| crystal | system | theory | remark | work function with the adsorbate present [eV] |
|---|---|---|---|---|
| bare (0001)-oriented cobalt surface | intact adsorbed TaCl5, coverage = 1.19/nm2 | r2SCAN on r2SCAN+rVV10 geometries | - | 5.48 |
| bare Al(111) | adsorbed product of the step N2H4 → NH2* + NH2* (N2H4 dissociates at its N-N bond), coverage 0.91 per nm² | r2SCAN on r2SCAN+rVV10 geometries | the product may have lower forms | 3.29 |
| bare W(110) | adsorbed product of the step NH3 → NH2* + H* (NH3 dissociates at a bond to H), coverage 0.88 per nm² | r2SCAN on r2SCAN+rVV10 geometries | the product may have lower forms | 4.52 |
| clean, distorted cubic TaN(100) surface | intact adsorbed SiH2Cl2, coverage = 0.65/nm2 | r2SCAN on r2SCAN+rVV10 geometries | the thin slab distorts; the surface is metastable, as it has a lower form; at best metastable, as a reacted form is lower | 3.51 |
| bare (111)-oriented rhodium surface | adsorbed product of the step NH3 → NH2* + H* (NH3 dissociates at a bond to H), coverage = 1.01/nm2 | r2SCAN on r2SCAN+rVV10 geometries | the product may have lower forms | 4.67 |
| bare (110)-oriented tantalum surface | adsorbed product of the step Hf(NMe2)4 → Hf(NMe2)3* + NMe2*, coverage = 0.81/nm2 | r2SCAN on r2SCAN+rVV10 geometries | the product may have lower forms | 3.07 |
| bare TiN(100) | adsorbed product of the step WF5* → WF4* + F* (earlier: WF6 dissociates at its bond to F), coverage 0.86 per nm² | r2SCAN on r2SCAN+rVV10 geometries | the product may have lower forms | 4.25 |
| bare (111)-oriented copper surface | intact adsorbed LaCp3, coverage = 1.14/nm2 | r2SCAN on r2SCAN+rVV10 geometries | at best metastable, as a reacted form is lower | 4.43 |
| pristine (001) facet of C54-type TiSi$_{2}$ | reacted SiH3Cl (split into SiH3 (on Si and Ti) and Cl (on Ti)), coverage = 0.64/nm2 | r2SCAN on r2SCAN+rVV10 geometries | the thin slab distorts; the surface is metastable, as it has a lower form; other products may be lower | 4.27 |
| Mo(110)-(2×1) with 0.5 ML of O in threefold hollow sites | intact adsorbed Ti(NMe2)4, coverage = 0.89/nm2 | r2SCAN on r2SCAN+rVV10 geometries | at best metastable, as a reacted form is lower | 3.55 |
| bare (0001)-oriented ruthenium surface | intact adsorbed Ti(OiPr)4, coverage = 0.63/nm2 | r2SCAN on r2SCAN+rVV10 geometries | - | 3.40 |